Calculated properties

DFT (r2SCAN) run on hexagonal gallium nitride, P_N-Fe_Ga associate, charge state +1, C_3v symmetry finished: P-Fe bond distance at the defect site = 2.160 angstrom, total spin magnetic moment = 4 μ_B